{"compound": "H-terminated Si(001)-(2×1) with nonrebonded SB steps", "system": "reaction SiH3(g) + H* → SiH4(g) (abstraction by a radical) at a surface Si atom at a step's edge, 4.73 nm² cell", "method": "transition-state theory on rev-vdW-DF2//r²SCAN+rVV10", "remark": "r2SCAN+rVV10 missed its lab check on barriers; a barrierless path may exist; the surface has already gained unpaired spins", "log10 of the rate constant in s⁻¹ from the adsorbed state at 400 °C": 11.8, "log10 of the rate constant in s⁻¹ from the adsorbed state at 600 °C": 12.2}
{"compound": "Si₀.₅Ge₀.₅(100)-(2×1) with its dimer atoms each bearing one F", "system": "etch step (*Ge)2(*SiF)GeF → the surface without it + GeF2(g) (GeF2 leaving, with its neighbour's F), 1.22 nm² cell", "method": "transition-state theory on rev-vdW-DF2//r²SCAN+rVV10", "remark": "r2SCAN+rVV10 missed its lab check on barriers; for the first to leave a perfect terrace; its electronic state is in doubt; one random arrangement of the alloy; the products lie above the transition state", "log10 of the barrier-crossing rate constant in s⁻¹ at 25 °C": -43.7, "log10 of the barrier-crossing rate constant in s⁻¹ at 250 °C": -18.6, "log10 of the barrier-crossing rate constant in s⁻¹ at 600 °C": -5.3}